A (010) slab of orthorhombic hafnium zirconate (HfZrO4) in Pmmn (film thickness 7.1 Å) was studied in DFT-PBE (remark: doubtful: it includes the strain energy of another functional's geometry), where its surface energy equals 1.01 J m⁻².
Within SevenNet-0 (machine-learned potential), a (010) slab of monoclinic barium diselenide (BaSe2) in C2/c (film thickness 7.2 Å) (remark: doubtful) is found to have a surface energy of 0.48 J m⁻².
Within r2SCAN+rVV10, the (100) surface of MnP-type PtGe in Pnma (11.5 Å film) (remark: doubtful: it includes the strain energy of another functional's geometry) is found to have a surface energy of 1.70 J m⁻².
A (110) slab of B1 titanium(IV) carbide (film thickness 15.3 Å) was studied in DFT-PBEsol (remark: doubtful: it includes the strain energy of another functional's geometry), where its surface energy equals 3.93 J m⁻². Experiment gives TiC (Fm-3m) a mean surface energy of 1.19 J/m² (polycrystal).
Within DFT-PBE, a (100) slab of marcasite-type ruthenium diantimonide (film thickness 9.0 Å) is found to have a surface energy of 1.59 J m⁻².
The (11-20) surface of CsNdTe2 in R-3m (4.6 Å film) was studied in DFT-PBEsol (remark: not the ground state), where its surface energy equals 0.35 J m⁻².
A (100) slab of monoclinic InScO3 in C2/m (film thickness 11.5 Å) was studied in PET-OMat-S (machine-learned potential), where its surface energy equals 0.80 J m⁻².
A (010) slab of B27 titanium monosilicide (film thickness 3.6 Å) was studied in DFT-PBEsol, where its surface energy equals 2.22 J m⁻².
Within DFT-PBEsol, a (100) slab of monoclinic Ag3Al4 in C2/m (film thickness 11.4 Å) is found to have a surface energy of 1.14 J m⁻².
Within DFT-PBEsol, a (11-20) slab of hexagonal ZrTiN2 in P-6m2 (film thickness 9.1 Å) is found to have a surface energy of 2.79 J m⁻².
The (001) surface of Rh in Fm-3m (9.6 Å film) was studied in MEAM (force field), where its surface energy equals 2.91 J m⁻².
Within DFT-r2SCAN, the (010) surface of Nb2WVO8 in Cmm2 (3.4 Å film) (remark: not the ground state) is found to have a surface energy of 1.10 J m⁻².